AgAuIn2Bi2 (space group #22) was studied in r²SCAN (remark: without LO-TO splitting), where its highest-frequency Γ mode without LO–TO splitting equals 148 cm^-1. Within r²SCAN, VPd (space group #123) is found to have a (ρλ)_ab of 7.002 10⁻¹⁶ Ω m² and a ρλ along the c-axis of 7.539 10⁻¹⁶ Ω m². NiRu3 (space group #12) was studied in HSE06, where its atomic volume equals 12.7 Å3/atom. Within PBEsol+DMFT, CoIr2Si6 (space group #164) is found to have a largest long-lived d-shell local moment in the paramagnetic state of 0.048 Bohr magnetons, a largest instantaneous d-electron local moment of 1.290 Bohr magnetons and a m*/m_band of 1.036. Within r²SCAN, LaY2LuO6 (space group P3m1) (-0.5% biaxial strain in the (0001) plane) is found to have a unit-cell parameter a of 3.691 angstrom, a lattice constant c of 11.85 angstrom, a mass density of 6.982 g/cm^3, an average distance from each atom to its closest neighbor of 2.292 angstrom, a minimum first-shell coordination distance d_min of O of 2.203 angstrom and a first-shell O bond distance (max.) of 3.193 angstrom. Within r²SCAN+D3(BJ)-ATM, TaWMo2As4 (space group #25) is found to have an E_form of -0.28 eV/atom. Within PBEsol, CdMgZn3S2Te3 (space group #8) is found to have an E_form of -0.65 eV/atom. SrPdF6 (space group #225) was studied in r²SCAN, where its atomic volume equals 19.9 Å3/atom.